crystal; space group; case; functional; remark; electron affinity [eV]; expt.
cubic GaN(110) surface; -; 4.8 Å thick layer; PBE0@PBE; -; 3.68; GaN (wurtzite, P63mc): electron affinity 4.1 eV (298 K)
GaAl2As2P; P3m1; (11-20) surface, 7.9 Å film; LAK; -; 3.95; -
GeN4Si2(010) surface; P21/m, monoclinic; 5.9 Å thick layer; PBEsol; -; 4.33; -
Al2NP(11-20) surface; P3m1, trigonal; 5.2 Å thick layer; LDA; -; 4.09; -
strontiofluorite (F2Sr); -; (110)-oriented surface, 4.1 Å thick layer; PBEsol; -; 1.17; -
InSSbTe2; R3m, rhombohedral; two-dimensional structure, 1L; PBE+D3(BJ); doubtful; 5.24; -
diamond cubic Sn(311) surface; -; 11.8 Å slab, dangling bonds saturated with H; PBEsol; -; 4.15; -
sanmartinite (O4WZn); -; (010)-oriented surface, 17.5 Å thick layer; vdW-DF-cx; -; 4.27; -